Simulation summary

## the reaction CH3CH(CH3)NH* → CH3CH(CH3)N* + H* on Si-terminated CoSi2(111)
r²SCAN+rVV10//rev-vdW-DF2 results
remark: not checked against measurements
reaction energy for separately adsorbed reactants and products: 0.79 eV

## Ru (0001), bare, reaction [C4H9S]* + MoO2Cl2 → Cl* + [C4H9S]MoO2Cl* at a full inhibitor layer of butanethiol (bound by BuSH → C4H9S* + ½ H2; 5.7 per nm²), less one molecule per cell,, in-plane cell area 1.57 nm²
r²SCAN+rVV10 results
remark: not checked against measurements; the separated products may be too high
reaction energy to the fully separated products, referenced to the separated reactants: 1.23 eV

## CH2NH* → CH2* + NH* step on the Ni-terminated (100) facet of δ-Ni2Si, indexed with b < a < c
r²SCAN+rVV10//rev-vdW-DF2 results
remark: not checked against measurements
reaction energy for separately adsorbed reactants and products: 0.20 eV

## amorphous Al2O3 surface with an OH density of 7.2 nm⁻², reaction C2H3O2* + H* → AcOH at a full inhibitor layer of acetic acid (bound by AcOH + OH* → C2H3O2* + H2O; 5.4 per nm²), in-plane cell area 1.11 nm²
optB88-vdW//r²SCAN+rVV10 results
remark: r2SCAN+rVV10 missed its lab check on layers' densities and losses; one patch of a glass that a learned potential made; the slab has a lower form
ΔEr (products adsorbed on the surface): 1.26 eV

## amorphous-phase MgSiO3, reaction Si-O + NH3 → Si-NH2 + H-O of one molecule with one Si-O bond, minimum from a search over such bonds
r²SCAN on r²SCAN+rVV10 geometries results
remark: the same calculation in r2SCAN+rVV10 missed its lab check on reaction energies; a learned potential made the glass; the search is unsure in glasses with a metal; the attacked bond doesn't fully break
energy of the product minus that of the free molecule plus the empty glass: 0.12 eV

## dissociation of Mo(N(CH3)2)4* into Mo(CH3NCH2)(N(CH3)2)3* and H* on Mo(110) with 24.0 preadsorbed B atoms per nm², slab cell with a surface area of 1.75 nm²
RPBE//rev-vdW-DF2 results
remark: this method puts whole depositions too far uphill; the search may have missed a lower arrangement of the layer
reaction energy for separately adsorbed reactants and products: -1.11 eV

## surface reaction COH(ads) → CO(ads) + H(ads) on C49-TiSi2(021) with Si termination (lattice parameters a < c < b)
optB88-vdW//rev-vdW-DF2 results
remark: not checked against measurements
reaction energy for separately adsorbed reactants and products: -0.73 eV

## CNH* → CN* + H* step on ruthenium/silicon-terminated CsCl-type RuSi(110)
optB88-vdW//rev-vdW-DF2 results
remark: not checked against measurements
reaction energy for separately adsorbed reactants and products: 0.45 eV

## conversion of Sc(cyclo[C(CH2)CHCHCHCH])* to Sc* and cyclo[C(CH2)CHCHCHCH]* on Al3Sc(111) with both Al and Sc in the terminating layer
optB88-vdW//rev-vdW-DF2 results
remark: this method puts whole depositions too far uphill
reaction energy for separately adsorbed reactants and products: 1.19 eV

## clean (100) surface of TiN, reaction MoF6 → MoF6* (between the inhibitors) at a full inhibitor layer of butanal (bound by butanal → C4H7O* + ½ H2; 5.6 per nm²), in-plane cell area 1.78 nm²
r²SCAN+rVV10 results
remark: not checked against measurements
reaction energy from the separated reactants to the adsorbed products: -3.45 eV

## W (110), bare, reaction benzaldehyde → C7H5O* + H* (by C-H scission), in-plane cell area 1.13 nm²
r²SCAN+rVV10 results
remark: not checked against measurements
annealed-surface reaction energy, separated reactants to adsorbed products: -5.31 eV

## cyclo[CH(SiH)CHCHCHCH]* → cyclo[CH(Si)CHCHCHCH]* + H* on Co/Si-terminated CoSi(100)
rev-vdW-DF2 results
remark: not checked against measurements
reaction energy for separately adsorbed reactants and products: 0.28 eV

## Al(C2H5)Br(ads) → Al(C2H5)(ads) + Br(ads) on Al-terminated γ-TiAl(110)
optB88-vdW//rev-vdW-DF2 results
remark: this method puts whole depositions too far uphill
reaction energy for separately adsorbed reactants and products: 0.10 eV

## the reaction Al(acac)* → Al* + acac* on Rh(211), acac: acetylacetonate
r²SCAN+rVV10//rev-vdW-DF2 results
remark: this method puts whole depositions too far uphill; the slab's lower magnetic state isn't used
reaction energy for separately adsorbed reactants and products: 0.83 eV

## CH3NCCH* → CH2NCCH* + H* on Al/Co-terminated CoAl(110)
r²SCAN+rVV10//rev-vdW-DF2 results
remark: not checked against measurements; the slab's lower magnetic state isn't used
reaction energy for separately adsorbed reactants and products: -0.31 eV

## the reaction Ir(acac)(CO)2* + H* → Ir(CO)2* + Hacac* on Ir(111), Hacac: acetylacetone (enol), acac: acetylacetonate
r²SCAN+rVV10//rev-vdW-DF2 results
remark: this method puts whole depositions too far uphill
reaction energy for separately adsorbed reactants and products: 0.47 eV

## Pt (111), bare, reaction Mo(MeCp)(CO)2(NO) → C8H6MoNO3* + H* (by C-H scission; Mo(MeCp)(CO)2(NO) = dicarbonyl(methylcyclopentadienyl)(nitrosyl)molybdenum), in-plane cell area 1.07 nm²
r²SCAN+rVV10 results
remark: not checked against measurements; its electronic state is in doubt
reaction energy from the separated reactants to the adsorbed products: -3.11 eV

## reaction AlH(N(CH3)2)* → Al(N(CH3)2)* + H* on Al-terminated Al3Ta(110)
rev-vdW-DF2 results
remark: this method puts whole depositions too far uphill
reaction energy for separately adsorbed reactants and products: 0.77 eV

## reaction Mo(N(CH3)2)3(NH)* → Mo(N(CH3)2)3* + NH* on Mo/N-terminated β-Mo2N(001)
optB88-vdW//rev-vdW-DF2 results
remark: this method puts whole depositions too far uphill
reaction energy for separately adsorbed reactants and products: -0.20 eV

## amorphous Si3N4 with 4.3 NH2 and 4.3 NH per nm², reaction [CH3O3S]* + Ru(tmm)(CO)3 → [CH3O3S]Ru(tmm)(CO)2* + CO (Ru(tmm)(CO)3 = tricarbonyl(trimethylenemethane)ruthenium) at a full inhibitor layer of methanesulfonic acid (bound by MeSO3H + NH2* → CH3SO3* + NH3; 3.4 per nm²), less one molecule per cell,, 1.16 nm² cell
rev-vdW-DF2//r²SCAN+rVV10 results
remark: not checked against measurements; its edge-sharing tetrahedra may be unusually reactive; one patch of a glass that a learned potential made; the slab has a lower form
reaction energy from the separated reactants to the adsorbed products: 0.90 eV
reaction energy to the fully separated products, referenced to the separated reactants: 1.07 eV

## Cu2O(100) with 5.6×10¹⁴ cm⁻² bridging OH (copper native oxide model), reaction O-[C6H11]* + Hf(NMe2)4 → O-Hf(NMe2)3* + [C6H11]NMe2 (Hf(NMe2)4 = tetrakis(dimethylamido)hafnium) at a full inhibitor layer of 3-hexyne (bound by hexyne + H* → C6H11*; 2.8 per nm²), in-plane cell area 1.43 nm²
HSE06-D3(BJ)//r²SCAN+rVV10 results
remark: not checked against measurements
reaction energy from the separated reactants to the adsorbed products: 2.54 eV
reaction energy to the fully separated products, referenced to the separated reactants: -0.52 eV

## α-cristobalite SiO2(101) with 4.9 single silanols per nm², reaction BuSH → SBu* + H* (by S-H scission, opening one of the surface's Si-O bonds; BuSH = butanethiol), 1.63 nm² cell
rev-vdW-DF2//r²SCAN+rVV10 results
remark: not checked against measurements
reaction energy from the separated reactants to the adsorbed products: 1.00 eV

## amorphous hydrogenated silicon carbonitride (a-SiCN:H) containing 39 at.% hydrogen (Si36N22C28H54 model), reaction Si-H + H2 → Si-H + H2 of one molecule with one Si-H bond, averaged over 3 representative bonds
rev-vdW-DF2 on r²SCAN+rVV10 geometries results
remark: the same calculation in r2SCAN+rVV10 missed its lab check on reaction energies; the glass is a bond-switching model; an exchange, so it measures only a rearrangement of the glass
ΔE_rxn (vs. free molecule + empty glass, by-product removed to the gas phase, negative = favourable): 0.00 eV

## the reaction SiH4* + Br* → SiH3* + HBr* on Si-terminated tetragonal MoSi2(112)
RPBE//rev-vdW-DF2 results
remark: not checked against measurements
reaction energy for separately adsorbed reactants and products: 0.71 eV